First-principles data

Pb2PuO5 [C2/m, monoclinic]
functional: HSE06 hybrid DFT
calculated Eg: 2.46 eV

LaSc2Cu4Al [R-3m, rhombohedral]
functional: r2SCAN meta-GGA
calculated Eg: 0.00 eV

LiCrAmF6 [P21/c, monoclinic]
functional: HSE06 hybrid DFT
calculated Eg: 0.46 eV

Ti5Rh4Cu [P4/mmm]
functional: r2SCAN meta-GGA
calculated Eg: 0.00 eV

BaCu2Si [R3m, rhombohedral]
functional: HSE06 hybrid DFT
calculated Eg: 0.00 eV

Li3Mn2NpSe6 [C2/m, monoclinic]
functional: HSE06 hybrid DFT
calculated Eg: 0.00 eV

C12H17N4O6P [Pmn21, orthorhombic]
functional: HSE06 hybrid DFT
calculated Eg: 4.09 eV

RbTlSe5 [Cm]
functional: r²SCAN+rVV10
calculated Eg: 0.78 eV

Rb2LiSrCl5 [Cmc21, orthorhombic]
functional: HSE06 hybrid DFT
calculated Eg: 6.48 eV

Ce5PuN6 [C2/m, monoclinic]
functional: HSE06 hybrid DFT
calculated Eg: 0.00 eV

Ba2CeUO6 [I4/m, tetragonal]
functional: r²SCAN+U
calculated Eg: 1.07 eV

RaPb3Se4 [Cmmm, orthorhombic]
functional: HSE06 hybrid DFT
calculated Eg: 1.30 eV